Computed values

rhodium silicide (space group No. 62), one He atom captured by the Rh monovacancy; RPBE on rescaled r2SCAN geometries (remark: not checked against measurements); log₁₀ cv for 50% He trapping at 100 °C (cv in vacancies per host atom) -29.9; log₁₀ cv for 50% He trapping at 400 °C (cv in vacancies per host atom) -16.8; log₁₀ cv for 50% He trapping at 800 °C (cv in vacancies per host atom) -10.8